Computed values

Calculations on a freestanding sheet of ordered ZrSe$_{1.5}$Te$_{0.5}$ (space group Cm) (2 layers) with r²SCAN+D3(BJ) yield an ionization energy of 5.29 eV.
With r2SCAN, we obtain for a Ru-for-vanadium substitution (7-fold site) in V$_{5}$S$_{4}$ (space group I4/m) (6.67% Ru) a lattice constant a of 8.916 Å, a lattice constant c of 3.195 Å, a mean distance from the doped site to its 7 nearest neighbours of 2.487 Å and a change in volume per atom of 0.547 %.
With SCAN+rVV10, we obtain for Zr substituting for Y (site 2 of 2) in Y4ZnC2Bi (space group P-6m2) (1 in 16) a density of states within about 0.4 eV of the Fermi level of 0.577 states/eV per atom.
With PBEsol, we obtain for the neutral H interstitial in Y$_{3}$InO (space group P6$_{3}$/mmc) (30-atom cell, from the pure elements) a formation energy of -0.88 eV.